Computed values

Q: What does r²SCAN give for YNiCu4 (P-6m2) (spin-orbit: if heavy)?
A: The r2SCAN resistivity of a square wire of width 8 nm at 300 K, including any spin-orbit correction is 16.7 micro-ohm cm.

Task: estimate the r²SCAN result for Sc4As3Se (Cmmm).
Answer: r2SCAN resistivity of a square wire of width 8 nm at 300 K, including any spin-orbit correction 32.3 micro-ohm cm, electron Drude lifetime τD at T = 300 K from r2SCAN, with spin–orbit correction if any 20.3 fs, phonon-limited resistivity at 77 K from the Ziman formula (r2SCAN, including any spin-orbit correction) 1.69 micro-ohm cm, Drude plasma energy at the r2SCAN level, with any correction for the spin-orbit interaction 3.83 eV, phonon-limited TCR at 300 K (r2SCAN, including any SOC correction) 0.386 % per K and ρ_max/ρ_min over directions (r2SCAN, SOC-corrected where applicable) 1.02

Task: estimate the r²SCAN result for SrLa2Si2S2 (R-3m) (spin-orbit: if heavy).
Answer: r2SCAN resistivity of a square wire of width 8 nm at 300 K, including any spin-orbit correction 36.8 micro-ohm cm

Task: estimate the r²SCAN result for SrCuGa3 (I4mm) (spin-orbit: if heavy).
Answer: r2SCAN resistivity of a square wire of width 8 nm at 300 K, including any spin-orbit correction 24.2 micro-ohm cm